Calculated properties

[r2SCAN molecular dynamics] bare AlN(10-10) slab, recoil ejection of Al from the surface, 25° off-normal (outward) kick at a random open azimuth to the Al with 3 Al-N bonds to the surface, height 0.21 Å below the highest atom, 15.51 eV, one trajectory, 0.93 nm² cell, 0 K: upward displacement of the Al atom at 55.62 fs = 3.56 Å, upward displacement of the Al atom at 67.84 fs = 4.02 Å, upward displacement of the Al atom at 83.01 fs = 4.50 Å